{"compound": "MgZr4O9", "space_group": "No. 12", "method": "DFT-r2SCAN", "energy above the ground-state hull [meV/atom]": 64, "E_coh [eV/atom]": 7.14, "D_calc [g/cm³]": 5.36}